| formula | theory | Mg-I bond length to the leaving ligand in the reactant [Å] | total Wiberg-Mayer bond index to the leaving ligand | relaxed bond stiffness (inverse compliance) of the bond being cleaved [N/m] | net Bader charge on the leaving group in the reactant [e] | De to unrelaxed fragments [kJ/mol] |
|---|---|---|---|---|---|---|
| the gas-phase reaction MgCpI → MgCp + I | PBE0-D3(BJ) | 2.549 | 0.54 | 133 | -0.82 | 372 |
| gas-phase reaction MgClI → MgCl + I | PBE0-D3(BJ) | 2.524 | 0.52 | 145 | -0.80 | 353 |
| gas-phase reaction MgI2 → MgI + I | PBE0-D3(BJ) | 2.528 | 0.49 | 143 | -0.80 | 351 |